DFT results

## germanium vacancy close to the interface between SiO₂ and Si₀.₅Ge₀.₅(001) strained to the Si lattice constant, 6.4 Å from interface 1 on the Si₀.₅Ge₀.₅ side, at a site with 2 Ge and 2 Si nearest neighbours
HSE results
remark: one site in one model; one charge is only metastable; the defect moves or rebonds away from this site; this method missed its lab check
E_t − E_v (-3/-4), Si₀.₅Ge₀.₅: 1.22 eV
E_CBM(Si₀.₅Ge₀.₅) − ε(-3/-4): -0.48 eV
(-3/-4) charge transition level above the a-SiO₂ VBM: 5.19 eV
conduction band minimum of amorphous SiO₂ minus the (-3/-4) charge transition level: 2.28 eV

## H_i near the HfO₂/SiO₂/Si₀.₅Ge₀.₅(001) interface (Si₀.₅Ge₀.₅ strained to Si), 1.3 Å deep in a-SiO₂ from interface 1 (top (001) surface of Si₀.₅Ge₀.₅), bonded to 1 Si at q = +1, to 1 Si at q = -1
HISS results
remark: one site in one model; one charge is only metastable; its rebonding leaves an atom further out short of a bond; the same calculation in HSE06 missed its lab check
E_t − E_v (0/-1), Si₀.₅Ge₀.₅: -0.09 eV